Computed values

At the DFT-HSE06 level, Ga7N2P4As [Cm] shows a calculated energy gap between occupied and unoccupied states of 0.000 eV.